When Li₅PO in Cmcm is calculated with a learned potential, on a structure that the potential relaxed and DFT didn't, the volume by a learned potential, on a structure that it relaxed and DFT didn't is 11.26 Å³ per atom, the formation energy by a learned potential, on a structure that it relaxed and DFT didn't is -1.302 eV per atom and the energy above rivals by a learned potential, on a structure that it relaxed and DFT didn't is 57 meV per atom.
When Lu₂Se₃ in Pnma is calculated with HSE06, the calculated band gap is 1.45 eV.